Computed values

We ran r2SCAN+rVV10 on Ca3Ac2Sn3 (space group P63/mcm) and found that its mean atomic volume is 36 A^3/atom.
When Ba3MnSe5 (space group P63/m) (double counting: following, kelvin: 600) is calculated with PBEsol+DMFT at 600 K, paramagnetic, the paramagnetic DMFT band gap is 0.8 eV, the DMFT long-time local moment along one axis in the paramagnetic state, maximum over sites is 4.8 Bohr magnetons and the maximum root-mean-square z component of the instantaneous local moment in DMFT is 4.81 Bohr magnetons.
When LaFeRuSi2 (space group I-4m2) is calculated with r2SCAN, the modulus of elasticity in shear is 55 GPa and the Young's modulus E is 142 GPa.
We ran HSEsol on NaCaBi (space group F-43m) and found that its calculated smallest direct band-gap energy Eg,dir is 1.60 eV and its crystal density is 4.40 g/cm3.
We ran r2SCAN on SmGa (space group Cmcm) (remark: 4f moments left out) and found that its maximum local moment m_max is 0.10 Bohr magnetons, its μ_0M_s is 0.07 T, its modulus of the electron spin polarization P(EF) is 37 % and its magnetic energy difference ΔE = E_other − EFM (lowest-energy other order) is 8 meV per magnetic atom.
When NaMo2F7 (space group Fm-3m) is calculated with HSE06, the calculated electronic band gap is 3.3 eV.
We ran r2SCAN on MgZr2Si2 (space group P4/mbm) and found that its mean atomic volume is 18 A^3/atom.
When YPt3Be2 (space group P6/mmm) is calculated with PBE, the crystal density is 12.66 g/cm3, the decomposition energy ΔEd (compound minus competing phases) is -73 meV atom⁻¹, the crystal binding energy relative to isolated atoms is 5.69 eV atom⁻¹ and the N(EF) is 0.25 per eV per atom.
We ran HSE06 on KCr4O8 (space group I4/m) and found that its calculated electronic band gap is 0.0 eV.
When Ca2Fe3O7 (space group P-1) is calculated with r2SCAN, the calculated smallest direct band-gap energy Eg,dir is 0.88 eV.
When ThICl3 (space group I212121) (start: HSE06) is calculated with G₀W₀@HSE06, the minimum direct G0W0 band gap (HSE06 starting point) is 5.63 eV and the Eg^dir − Eg (HSE06+G0W0) is 0.22 eV.
We ran r2SCAN on MnF4 (space group I41md) and found that its magnetic moment per atom is 0.6 μB/atom.
We ran r2SCAN+rVV10 on K3Mo2O7Br (space group P63/mmc) and found that its mean atomic volume is 18 A^3/atom.
We ran r2SCAN+rVV10 on CuAu3S4 (space group C2/m) and found that its crystal density is 7.97 g/cm3 and its crystal binding energy relative to isolated atoms is 3.58 eV atom⁻¹.
When LuAsO3 (space group Pnma) is calculated with r2SCAN+rVV10, the formation energy is -2.6 eV atom⁻¹.
When Sb2O2S (space group Pmmn) is calculated with HSE06, the calculated electronic band gap is 3.2 eV.
We ran PBE+D3 on (SBr3)(SO3Cl) (space group P-1) and found that its crystal density is 2.82 g/cm3.
When Cr3Si-type Nb3Pt is calculated with PBE, the bulk elastic modulus is 205 GPa.
When Cs2Zr(PO4)2 (space group P-3m1) is calculated with r2SCAN+rVV10, the calculated electronic band gap is 4.9 eV.
We ran PBE0 on FeMoF6 (space group R-3) and found that its PBE0 band gap is 2.75 eV.
We ran r2SCAN+U on Rb5Co2F12 (space group P-1) and found that its formation energy is -2.6 eV atom⁻¹.
We ran r2SCAN+rVV10 on RbLuMg3Se5 (space group P3m1) and found that its calculated smallest direct band-gap energy Eg,dir is 2.85 eV.
When HfZr2 (space group P6/mmm) is calculated with r2SCAN, the mean atomic volume is 23 A^3/atom.
We ran r2SCAN+U on Ca3Fe7O13 (space group Cm) and found that its mean atomic volume is 16 A^3/atom.
We ran r2SCAN on LaPt3P (space group P4/nmm) and found that its modulus of elasticity in shear is 66 GPa and its Young's modulus E is 173 GPa.
When NiCo2O3 (space group P-3m1) is calculated with r2SCAN+U, the magnetic moment per atom is 0.0 μB/atom.
We ran r2SCAN+U on Rb4CrO(CO3)2(HCO3) (space group Pm) and found that its magnetic moment per atom is 0.0 μB/atom.
When Hf3Ni4Ge4 (space group Immm) is calculated with r2SCAN, the magnetic moment per atom is 0.0 μB/atom.
When Pt3S2Cl2 (space group Immm) is calculated with r2SCAN+D4, the magnetic moment per atom is 0.0 μB/atom.
We ran PBEsol with Hubbard-I f levels on Eu2SiSe4 (space group P21) and found that its calculated Eg in the Hubbard-I limit (zero or 4f-level-limited) is 2.2 eV.
When Cs2ThCl6 (space group Fm-3m) is calculated with r2SCAN+rVV10, the crystal density is 3.94 g/cm3, the decomposition energy ΔEd (compound minus competing phases) is 17 meV atom⁻¹ and the crystal binding energy relative to isolated atoms is 4.30 eV atom⁻¹.
We ran HSE06 on NaInTe2 (space group I4/mcm) and found that its calculated smallest direct band-gap energy Eg,dir is 1.55 eV.